DFT results

formula, space group, case, functional, result
Lu2UHfO8, I-4, -, HSE06 hybrid DFT, calculated band gap E_g 3.69 eV
In2Cr3O12, P213, interstitial Ag, r2SCAN meta-GGA, E_b of one added Ag atom -0.82 eV; change in cell volume induced by one extra silver atom 8.7 Å³; change in total cell magnetisation on addition of one silver atom 1 μ_B
AlGa6Ni9Zn2, No. 148, -, r2SCAN meta-GGA, net magnetization 0.00 Bohr magnetons per atom
NNiZr3(023) surface, No. 63, non-spin-polarized, r2SCAN meta-GGA, work function 4.00 eV
NaRhSi2O6, C2/c, -, r2SCAN meta-GGA, calculated direct band gap 2.11 eV
CsSc2ZrAsTe3, R3m, -, r2SCAN meta-GGA, net magnetization 0.00 Bohr magnetons per atom
CrNaO4Ti, No. 11, -, r2SCAN meta-GGA, ρ_calc 3.71 g/cc; decomposition energy (negative if stable) 29 meV atom⁻¹; crystal binding energy relative to isolated atoms 5.67 eV/atom
merenskyite (PdTe2), -, -, r²SCAN+rVV10, layer exfoliation energy 39.2 meV/Å^2; exfoliation energy per unit area without the van der Waals term 18.5 meV/Å^2